DFT results

When orthorhombic ordered BaTe$_{0.75}$S$_{0.25}$ (Pmmm) is calculated with r2SCAN+rVV10, the average Bader volume per Ba atom is 29.4 Å3, the average Bader volume per Te atom is 54.6 Å3 and the average Bader volume per S atom is 43.1 Å3.
We ran r2SCAN+rVV10 on Cs2LiScAs2 (Ibam) and found that its normalized first moment of the occupied As 4p projected density of states about the VBM is -1.25 eV.